Simulation summary

interstitial H near the a-HfO2/a-SiO2 interface, 2.3 Å inside a-SiO2 from interface 2, coordinated by 1 O (q = +1) or 1 Si (q = -1); DFT (r2SCAN) (remark: one site in one model; a metastable level in HSE06; includes a wider rearrangement of the stack; the H stays a proton, with its electrons on the stack's own atoms; not converged with the cell's size; the same calculation in HSE06 missed its lab check); Et − Ev (0/-1), a-HfO2: 1.41 eV
interstitial H near the a-HfO2/a-Al2O3 interface, 4.6 Å inside a-Al2O3 from interface 2, coordinated by 1 O (q = +1) or 2 Al (q = -1); TASK (remark: one site in one model; the same calculation in HSE06 missed its lab check); Et − Ev (+1/-1), a-HfO2: 3.23 eV